Rb3CeAc2Te6 (C2/m) | r²SCAN+rVV10 | V/N: 42 Å^3/atom
CoSeS (P2_13) | HSE06 | calculated single-spin-channel band gap: 2.40 eV
TaNi2Ru (I4/mmm) | r2SCAN | ε_2^inter(0.5 eV): 52 | ε_2^inter(0.75 eV): 36 | ε_2^inter(1 eV): 36 | ε_2^inter(1.25 eV): 45 | ε_2^inter(1.5 eV): 42 | ε_2^inter(2 eV): 29
SrCoIn5 (P4/mmm) | r2SCAN | G-modulus: 32.8 GPa | Young's modulus: 81.1 GPa | ν: 0.24 | calculated density: 7.16 g/cm³ | K: 51.5 GPa | A_U: 0.06